antifluorite Li2O
functional: r²SCAN
computed band gap: 5.8 eV
experiment: band gap = 8.0 eV (single crystal)